First-principles data

- a-GaZnO (Ga:Zn = 1:5), Zn atom (bonded to 4 O; 3.09 Å from the defect) at interstitial H (charge -1; as a hydroxyl; nearest metals Zn at 2.2 Å, Ga at 2.3 Å, Zn at 2.5 Å, Zn at 2.6 Å and Zn at 2.7 Å): r2SCAN (remark: such values missed their lab check; a learned potential made the glass; metals trap two of the electrons, and in HSE06 such forms are almost never as stable as charge +1; includes a lasting rearrangement of the glass) C_Q(⁶⁷Zn) 13.0 MHz, electric-field-gradient (EFG) asymmetry η 0.70
- a-HfO2 with a surface OH coverage of 6.7 per nm², 3-hexyne adsorbed, 1.19 nm² supercell: transition-state theory on optB88-vdW//r2SCAN+rVV10 (remark: not checked against measurements; one patch of a glass that a learned potential made) molecular desorption activation energy from the local Arrhenius slope at 250 °C 0.90 eV, log10(k_des/s⁻¹) for molecular desorption at 150 °C 6.2, log10(k_des/s⁻¹) for molecular desorption at 250 °C 8.3, log10(k_des/s⁻¹) for molecular desorption at 350 °C 9.6, log10(k_des/s⁻¹) for molecular desorption at 450 °C 10.6
- orthorhombic Hf0.5Zr0.5O2(100) film on an amorphous SiO2 substrate, Zr atom (bonded to 7 O at 1.99 to 2.60 Å; 2.4 Å from the defect's centre; 3.9 Å into the orthorhombic Hf0.5Zr0.5O2 from the interface) at an O vacancy (charge +2; 1.8 Å into the orthorhombic Hf0.5Zr0.5O2 from the interface) in a stack: HSE06 (remark: one small model of the interface; the alloy is an ordered stand-in) Zr IAO charge (ground state) 1.57 e
- bare Ru(0001), ordered monolayer of the alkyne C8H6 (R-C≡CH → RCC* + ½ H2, R = phenyl), 4.54 molecules per nm², 2 per cell: optB88-vdW on rev-vdW-DF2 geometries (remark: not checked against measurements; noisy by about 0.05 eV) Φ_bare 5.32 eV
- B2H6 adsorbed on fluorinated wurtzite ZnO(10-10), with 11.9 F per nm², coverage 0.75 per nm², intact: r2SCAN+rVV10 (remark: the surface is metastable, as it has a lower form; at best metastable, as a reacted form is lower in r2SCAN+rVV10) shortest bond length between an H atom of the adsorbate and an Zn atom of the surface 2.21 angstrom, largest change in boron-hydrogen bond length on adsorption 0.018 angstrom
- model 4 of the polar SiO2/4H-SiC interfaces, C atom (bonded to 4 Si at 1.85 to 1.90 Å; 2.6 Å from the defect's centre; 1.4 Å into the 4H-SiC from the interface at the Si face (0001) of 4H-SiC) at a C dangling bond (backed by three Si, a C adatom on the hollow site) (charge 0; spin moment 1 μB; 0.4 Å into the amorphous SiO2 from the interface at the Si face (0001) of 4H-SiC) in a stack: HSE06 ΔSCF (remark: atoms' shifts narrowly missed their lab check; one small model of the interface; the mean of any spin-split line) shift in the carbon 1s core-electron binding energy from its mean inside the pristine 4H-SiC -0.23 eV
- the aqueous cleavage of the Ge-H bond of Ge(OH)3-H by HF, 3 further explicit waters, etchant at 1 mol/L, associative path: r2SCAN-D4/SMD//B3LYP-D4 (remark: this method missed its lab check) reactant-complex free energy at 25 °C, referenced to the free reactants 17.2 kJ mol⁻¹, relative Gibbs free energy of TS1 (Ge-F bond forming and 2 H transfers, 25 °C, separated reactants set to zero) 34.6 kJ mol⁻¹, Gibbs free energy of the intermediate (adduct) relative to the separated reactants at 25 °C 30.0 kJ mol⁻¹, free energy of the second transition state (Ge–H bond breaking and hydrogen transfer) with respect to the isolated reactants at 25 °C 98.8 kJ mol⁻¹, relative free energy of the product complex (PC) at 25 °C, with the sum of the isolated reactants set to zero -14.6 kJ mol⁻¹
- the reaction CCN* → CN* + C* on Al/Ni-terminated NiAl(110): rev-vdW-DF2 (remark: not checked against measurements) ΔrE for separately adsorbed species -0.16 eV